Simulation summary

Nb2CN (space group Imm2), neutral C vacancy, 32-atom cell, from the pure elements by PBEsol => ΔE_f 1.58 eV
rhombohedral Ga3Al2P5 (space group R3m, #160), (11-20) face, film thickness 5.8 Å by PBEsol => nearest-neighbor distance averaged over all atoms 2.338 Å, film thickness (nucleus to nucleus) 4.272 Å, minimum interatomic distance 2.317 Å
trigonal Sc2InAlN4 (space group P3m1, #156), (11-20) face, film thickness 8.7 Å by PBE => surface energy σ 1.32 J/m^2
alpha-CdSO4 (space group Pmn21) by LDA => formation energy per atom -1.60 eV atom⁻¹ [expt.: formation enthalpy -934.3 kJ/mol (rhomb, 298 K)]
ScHgGaO4 (space group R3m), (11-20) surface, 5.0 Å film by PBE => CBM depth below vacuum 3.81 eV
Ge3Sn3N8 (space group C2) by MACE-MPA-0 (machine-learned potential) => formation energy per atom 0.12 eV atom⁻¹
trigonal TaNb2WC2 (space group P3m1, #156), neutral C vacancy (V(C)) (next to 3 Nb and 3 Ta), 24-atom supercell by PBE => density of electronic states g(E) within roughly 0.4 eV on either side of the Fermi level 0.531 states/eV per atom
trigonal ZrMoTeO8 (space group P3m1, #156), sheet, 2 ML by PBE+D3(BJ) (remark: doubtful) => CBM depth below vacuum 5.87 eV